DFT results

* Ta2Se, freestanding sheet: optB88-vdW DOS within ~0.4 eV of EF 0.603 states/eV per atom
* ordered W0.625Mo0.375 (P4/mmm), neutral W-site vacancy (VW) (site 1 of 3), simulation box of 32 atoms: optB88-vdW DOS within ~0.4 eV of EF 0.605 states/eV per atom
* HfPdSn (P63mc), neutral H interstitial (H_i), simulation box of 36 atoms: r2SCAN meta-GGA DOS within ~0.4 eV of EF 0.224 states/eV per atom
* Ba3Cu3Si2 (R-3m): HSE06 hybrid DFT DOS within ~0.4 eV of EF 0.345 states/eV per atom
* Fe2ZnGa (P4/mmm), neutral Zn vacancy, 32-atom cell: MGGAC DOS within ~0.4 eV of EF 0.515 states/eV per atom, spin polarisation of the electronic states near the Fermi level -35.47 %, net spin magnetization integrated over the cell 41.71 μ_B, maximum site-projected spin moment 2.817 μ_B
* V2Fe2PtNi3 (I4mm): DFT (PBEsol) DOS within ~0.4 eV of EF 0.920 states/eV per atom, spin polarisation of the electronic states near the Fermi level -7.90 %, maximum site-projected spin moment 2.565 μ_B
* WAl5 (P6322), Re substituting for Al (site 2 of 3), 10% Re: HSE12s DOS within ~0.4 eV of EF 0.270 states/eV per atom
* Mg2Rh5AlB2 (P4/mbm): BEEF-vdW DOS within ~0.4 eV of EF 0.279 states/eV per atom
* V3Cr5 (Im-3m), neutral Cr-site vacancy (v_Cr) (next to 2 Cr and 6 V), simulation box of 32 atoms: HLE17 DOS within ~0.4 eV of EF 0.963 states/eV per atom
* TaSe2 (P-6m2): rVV10 DOS within ~0.4 eV of EF 0.676 states/eV per atom
* HfAuAg (I4mm): r2SCAN+SOC DOS within ~0.4 eV of EF 0.453 states/eV per atom
* ZrNi5As (P4/mmm), Sn on the As site (SnAs), 1-in-4 replacement: MS0 DOS within ~0.4 eV of EF 0.417 states/eV per atom
* ZrTi2InB (P2/m), Nb on the Zr site (NbZr), 1-in-6 replacement: DFT-LDA DOS within ~0.4 eV of EF 0.716 states/eV per atom
* CaScSb (P4/nmm), neutral Sc-site vacancy (VSc), simulation box of 24 atoms: HSE12s DOS within ~0.4 eV of EF 0.590 states/eV per atom
* Fe5Co2Ni (Pm), neutral Ni on the Fe site (NiFe) (next to 1 Co, 5 Fe and 2 Ni), simulation box of 32 atoms: DFT (PBEsol) DOS within ~0.4 eV of EF 1.021 states/eV per atom, spin polarisation of the electronic states near the Fermi level -40.50 %, net spin magnetization integrated over the cell 65.28 μ_B, maximum site-projected spin moment 2.633 μ_B
* W2MoVO8 (Cmmm): r2SCAN meta-GGA (remark: doubtful) DOS within ~0.4 eV of EF 0.254 states/eV per atom, spin polarisation of the electronic states near the Fermi level 56.77 %
* Zr2S (Cmcm): r2SCAN meta-GGA (remark: doubtful: the average over energy may be far from the value at the Fermi level itself, and can even change the other way) DOS within ~0.4 eV of EF 0.475 states/eV per atom
* Hf3ZrO (P1), P on the O site (PO) (next to 5 Hf and 1 Zr), 1-in-6 replacement: DFT (PBEsol) DOS within ~0.4 eV of EF 0.692 states/eV per atom
* SrIrZnO5 (C2/c): r2SCAN+D3(BJ) DOS within ~0.4 eV of EF 0.219 states/eV per atom, spin polarisation of the electronic states near the Fermi level 29.40 %, maximum site-projected spin moment 1.265 μ_B
* HfZr2TaS8 (C2/m), P on the S site (PS) (site 3 of 4), 1-in-16 replacement: SG4 DOS within ~0.4 eV of EF 0.333 states/eV per atom
* HfNbTi3C5 (I4mm), Zr on the Hf site (ZrHf), 1-in-5 replacement: DFT (PBEsol) DOS within ~0.4 eV of EF 0.237 states/eV per atom
* La5Rh2Au (Fmmm), Pd on the Rh site (PdRh), 1-in-8 replacement: DFT (PBEsol) DOS within ~0.4 eV of EF 1.099 states/eV per atom
* Pt2CuZn (R-3m), neutral Cu vacancy, 36-atom cell: BEEF-vdW DOS within ~0.4 eV of EF 0.475 states/eV per atom
* Hf2Ge (I4/mcm), Ni on the Ge site (NiGe), 1-in-8 replacement: HSE06 hybrid DFT DOS within ~0.4 eV of EF 0.493 states/eV per atom